Simulation summary

According to LDA, a substitutional selenium impurity at the phosphorus site (Se(P)) (site 1 of 2) in Sc4P3Te (space group P6_3/mmc, #194) (1 in 18) (remark: doubtful: it includes the strain energy of another functional's geometry) has a substitution energy of -0.7 eV.

At the r2SCAN level, a substitutional lead impurity at the indium site (Pb(In)) (site 4 of 4) in In7As5Sb2 (space group I-4m2, #119) (1 in 14) shows a substitution energy of 1.2 eV.